First-principles data

antiparallel bilayer of GaSe-type AlSe on HfSe2 with its upper layer shifted 1/6 of the cell's long diagonal from AbC CbbC stacking, sites lettered from the bottom, anions in capitals, strained to a common lattice, AbC AccA is at 1/3 by r2SCAN+rVV10 (remark: not checked against measurements) => energy relative to AbC AccA stacking 43.53 meV per unit cell, interlayer distance between facing atomic planes 3.578 Å, ΔV (top vacuum − bottom vacuum) 103.5 mV
the reaction Ni(tmeda)Cl2* + H* → Ni(tmeda)Cl* + HCl* on Al/Ni-terminated NiAl(110) precovered with 11.0 H per nm², 1.64 nm² cell, tmeda: tetramethylethylenediamine by harmonic transition-state theory on rev-vdW-DF2 (remark: this method missed its lab check on clean surfaces' barriers; may be too fast, as any rise to the separated fragments isn't counted) => log10 k_fwd (s⁻¹ per site, unit coverages) at 200 °C 0.3, log10 k_fwd (s⁻¹ per site, unit coverages) at 300 °C 2.6, log10 k_fwd (s⁻¹ per site, unit coverages) at 400 °C 4.2
zinc-blende Ge0.5Si0.5 (space group F-43m, #216), magnesium-for-silicon substitution, ordered model, charge -2 by HSE06 (partly with r2SCAN force constants) + T-matrix (remark: not checked against measurements; the change in the bonds probably reaches beyond the atoms calculated; the real, disordered material conducts heat much less well) => ν_res, lowest resonant scattering frequency of phonons, sharp or broad, from phase shifts 2.3 THz
the gas-phase insertion MoCl5 + GeH2 → Mo(GeH2Cl)Cl4 by ωB97X-D3(BJ) (remark: the bond is only partly broken in the product) => Hirshfeld partial charge on Mo in the reaction product 0.51 e, Hirshfeld partial charge on Ge in the reaction product 0.26 e
tetragonal HfSiO4 (space group I41/amd, #141), antisite silicon on the hafnium sublattice neighboring a nitrogen-for-oxygen substitution, charge 0, spin 1/2, about Cs symmetry, nucleus: Si with 5 O at 1.80 to 2.00 Å, 1 N at 1.93 Å and 1 Si at 2.61 Å, part of the defect, 1.93 Å from the atom with the most spin by HSE06 (remark: the isotropic part lacks core polarization) => isotropic hyperfine interaction with the ²⁹Si nucleus 43.9 MHz, anisotropic HF interaction constant b for ²⁹Si (defined by A∥ = a + 2b) 1.11 MHz
hexagonal BN, antisite nitrogen on the boron sublattice neighboring an aluminum-for-boron substitution, at the measured lattice, charge +1, spin 1/2, about C1 symmetry, nucleus: B with 3 N at 1.43 to 1.47 Å, 2.48 Å from the atom with the most spin by PBEsol on HSE06 geometries => a_iso(¹¹B) -2.22 MHz, axial part b of the boron-11 hyperfine tensor (where A∥ = a + 2b) -0.78 MHz, e²qQ/h for ¹¹B 3.16 MHz, local spin population from Voronoi analysis 0.015 electrons
second intermediate in the aqueous cleavage of the Si-Si bond of SiH2(OH)-SiH3 (a cluster model of silicon) by F⁻ with NH4⁺, 3 further explicit waters, etchant at 1 mol/L, its parts already together, associative path; at this point: with the bond broken and a new group on the center by B3LYP-D4/C-PCM => silicon–silicon separation along the bond to the leaving group 4.167 Å, new Si–F bond length 1.637 Å, new bond–leaving group bond angle 93 °
the aqueous cleavage of the Ta-O bond of TaO(OH)2-OTaO(OH)2 (a cluster model of Ta2O5) by H3PO4, 1 further explicit water, etchant at 1 mol/L, a path on which the metal first binds the new group by LC-ωPBE-D3(BJ)/SMD//B3LYP-D4 (remark: this method missed its lab check; includes the metal's uptake of water; the metal may hold too few waters; forms with a further bridge, which can be much lower, were left out) => G(reactant complex) − G(separated reactants) at 25 °C -34.8 kJ/mol, relative Gibbs energy of intermediate 1 (bond intact, new group other than H2O on the metal center, 25 °C, separated reactants = 0) -84.1 kJ/mol, G_rel of the second TS (H transfer and Ta–O bond formation, 25 °C, zero at the isolated reactants) -75.8 kJ/mol, Gibbs free energy of the second intermediate (bond intact, new non-water ligand on the metal) relative to the separated reactants at 25 °C -101.3 kJ/mol, relative Gibbs energy of TS3 (Ta-O scission, 25 °C, separated reactants = 0) -35.9 kJ/mol, Gibbs energy ΔG of the post-reactive complex relative to the reactants at infinite separation (25 °C) -49.1 kJ/mol